Computed values

Formula & Symmetry & Case & Functional & Remark & Result \\
\hline
B4SbAsP2 & Pm & +4.5% [010]/[001] shear strain & GFN1-xTB (tight binding) & - & directionally averaged hole effective mass (harmonic mean) 0.250 m_e; energy difference ΔE with respect to the unstrained lattice 7.940 meV atom⁻¹; τ_shear 4.244 GPa \\
N (nitrogen) & P6_3/mmc & ε_biax = -2% in the (0001) plane & r²SCAN+D3(BJ) & doubtful & directionally averaged hole effective mass (harmonic mean) 3.289 m_e \\
MgZnSn2P4O16 & C2/m & ε_biax = +3% in the (001) plane & r²SCAN & - & directionally averaged hole effective mass (harmonic mean) 2.345 m_e; energy difference ΔE with respect to the unstrained lattice 16.53 meV atom⁻¹; mean in-plane stress (negative in compression) 7.761 GPa \\
CsBr & Pm-3m & on the lattice of TlBr & GLLB-SC & - & directionally averaged hole effective mass (harmonic mean) 0.921 m_e \\
Ba2GaO3Br & P4/nmm & under 9 GPa & r²SCAN & - & directionally averaged hole effective mass (harmonic mean) 2.115 m_e \\
Sn3P4 & P-43m & +1.6% biaxial strain in the (111) plane & LDA & - & directionally averaged hole effective mass (harmonic mean) 0.381 m_e; median photon energy of the optical transitions 2.977 eV; energy difference ΔE with respect to the unstrained lattice 3.996 meV atom⁻¹; mean in-plane stress (negative in compression) 1.641 GPa \\
Ta3V3N10 & Amm2 & ε_biax = +1% in the (001) plane & TM & - & directionally averaged hole effective mass (harmonic mean) 0.476 m_e \\
Ca3SnF2 & Cmcm & at 0.5 GPa & PBEsol & doubtful & directionally averaged hole effective mass (harmonic mean) 0.980 m_e \\
B5N3PAs & Imm2 & - & MVS & doubtful & directionally averaged hole effective mass (harmonic mean) 0.269 m_e \\
theta-aluminium oxide & - & +1.12% [100]/[010] shear strain & PBEsol & - & directionally averaged hole effective mass (harmonic mean) 4.165 m_e; energy difference ΔE with respect to the unstrained lattice 0.442 meV atom⁻¹; τ_shear 1.347 GPa \\
Sr2MgTe3 & P-3m1 & - & MS2 & - & directionally averaged hole effective mass (harmonic mean) 0.372 m_e \\
ZrTiPd2Si2 & R3m & - & LDA & - & directionally averaged hole effective mass (harmonic mean) 0.785 m_e \\
Ga3Al5PAs7 & Pm & -1.6% strain applied along the [001] axis & r²SCAN & - & directionally averaged hole effective mass (harmonic mean) 0.237 m_e; energy difference ΔE with respect to the unstrained lattice 2.582 meV atom⁻¹; uniaxial normal stress (compression negative) -2.245 GPa \\
HfTiO4 & P-421m & - & LDA & - & directionally averaged hole effective mass (harmonic mean) 2.308 m_e \\
Cs2PdF3Br & Amm2 & - & r²SCAN & doubtful & directionally averaged hole effective mass (harmonic mean) 3.751 m_e \\
Ti2Pd2GaSb & Ama2 & under 5 GPa & PBEsol & - & directionally averaged hole effective mass (harmonic mean) 1.020 m_e \\